* SeSn3Te2 in P-3m1, chlorine dopant on a selenium site, 1 of 4 replaced: r2SCAN meta-GGA lattice constant a 4.460 Å, lattice constant c 10.76 Å, mean distance from the doped site to its 6 nearest neighbours 3.120 Å, change in volume per atom 1.255 %
* Bi2CaRh in P4/nmm: r2SCAN meta-GGA lattice constant a 4.556 Å, lattice constant c 9.897 Å, density 9.068 g/cm³, mean distance to the nearest neighbour 2.990 Å, shortest distance between two atoms 2.725 Å
* D03 Fe3Ga in Fm-3m, Pb substituting for Ga, 1 in 8: r2SCAN meta-GGA lattice constant a 5.841 Å, mean distance from the doped site to its 8 nearest neighbours 2.629 Å, change in volume per atom 2.437 %
* As5Ga5In2Sb2 in Cm, tin dopant on a gallium site (site 5 of 5), 1 of 15 replaced: r2SCAN meta-GGA lattice constant a 7.302 Å, lattice constant b 4.218 Å, lattice constant c 24.27 Å, mean distance from the doped site to its 4 nearest neighbours 2.807 Å, change in volume per atom 1.666 %
* Se2TaTe2W in P3m1, sulfur dopant on a selenium site (site 2 of 4), 1 of 12 replaced: r2SCAN+rVV10 lattice constant a 3.486 Å, lattice constant c 27.15 Å, mean distance from the doped site to its 3 nearest neighbours 2.474 Å, change in volume per atom -0.536 %
* AgCuInGaTe4 in I-4, Hg substituting for Ga, 12.5% Hg: r2SCAN meta-GGA lattice constant a 6.288 Å, lattice constant c 12.40 Å, mean distance from the doped site to its 4 nearest neighbours 2.806 Å, change in volume per atom 0.500 %
* Cu6PdPt in P4/mmm, manganese dopant on a palladium site, 1 of 4 replaced: r2SCAN meta-GGA lattice constant a 3.674 Å, lattice constant c 7.375 Å, mean distance from the doped site to its 12 nearest neighbours 2.593 Å, change in volume per atom 0.028 %
* LiRhZn in Pm: r2SCAN meta-GGA lattice constant a 2.903 Å, lattice constant b 4.134 Å, lattice constant c 6.658 Å, density 7.463 g/cm³, mean distance to the nearest neighbour 2.578 Å, mean distance from Li to its 14 nearest neighbours 2.756 Å